HSE06 run on SiO2 on (001) silicon, Si atom (bonded to 4 O at 1.60 to 1.63 Å; bonded to the added O; 3.1 Å into the amorphous SiO2 from the interface) at a Si dangling bond (backed by three O) with added OH (charge 0; 2.6 Å into the amorphous SiO2 from the interface) in a stack (remark: one small model of the interface) finished: ground-state intrinsic atomic orbital (IAO) charge on the silicon atom = 1.83 e